DFT results

According to r2SCAN+rVV10, a neutral N atom on Si's site in 2×1-reconstructed silicon (001) surface passivated with hydrogen (2.36 nm² cell) (remark: this method missed its lab check) has a segregation energy from the ninth atomic layer to the top atomic layer, with that site's H gone to the gas as ½ H2 (negative if favourable) of -1.37 eV.